Simulation summary

[HSE] Cu3FeS4 (P3m1) (remark: the magnetic order is undecided): magnetic moment = 0.01 μB/atom
[r²SCAN+rVV10] pyrochlore Hg2Ru2O7: magnetic moment = 0.00 μB/atom
[r²SCAN] ordered Ag2Mg0.875Zn0.125GeO4 (I-4): magnetic moment = 0.00 μB/atom
[r²SCAN+rVV10] TbO(NO3) (P-421m) (remark: 4f moments left out): magnetic moment = 0.00 μB/atom
[r²SCAN] half-Heusler MnPtSb: magnetic moment = 1.39 μB/atom; vs experimental value: saturation moment per atom = 1.33 μB (C1_b half-Heusler)
[r²SCAN] Ag2CdSiTe2Se2 (C2): magnetic moment = 0.00 μB/atom
[r²SCAN] Ni20Zn3B6 (Fm-3m): magnetic moment = 0.00 μB/atom
[r²SCAN+rVV10] Y2Pd6Al (C2/m): magnetic moment = 0.00 μB/atom
[GGA-PBEsol] Hf4NbN5 (I4/m): magnetic moment = 0.00 μB/atom
[r²SCAN] Zr3P (P42/n): magnetic moment = 0.00 μB/atom
[r²SCAN+rVV10] Sc3SbTe2 (Cmcm): magnetic moment = 0.00 μB/atom
[HSE06+D3] MgZn2Te3 (Cc): magnetic moment = 0.00 μB/atom